Simulation summary

lithium hexafluoroplatinate(IV) (Li$_{2}$PtF$_{6}$) in P4$_{2}$/mnm, no. 136, 300 K by r2SCAN meta-GGA → cubic anharmonic force as a percentage of the harmonic force at classical thermal displacements 18, percent 4-phonon contribution to τ⁻¹ of heat-carrying phonons 13, percent of lattice heat conduction due to interband phonon tunneling 10
Na1 O2 Tb1 in I4$_{1}$/amd, no. 141, 600 K by r2SCAN meta-GGA → cubic anharmonic force as a percentage of the harmonic force at classical thermal displacements 23, percent 4-phonon contribution to τ⁻¹ of heat-carrying phonons 28, percent of lattice heat conduction due to interband phonon tunneling 15
patronite vanadium tetrasulphide, 600 K by r2SCAN+rVV10 → cubic anharmonic force as a percentage of the harmonic force at classical thermal displacements 24, percent 4-phonon contribution to τ⁻¹ of heat-carrying phonons 16, percent of lattice heat conduction due to interband phonon tunneling 8
lanthanum monosilicate (La$_{2}$SiO$_{5}$) in C2/c, no. 15, 600 K by r2SCAN meta-GGA → cubic anharmonic force as a percentage of the harmonic force at classical thermal displacements 20, percent 4-phonon contribution to τ⁻¹ of heat-carrying phonons 28, percent of lattice heat conduction due to interband phonon tunneling 49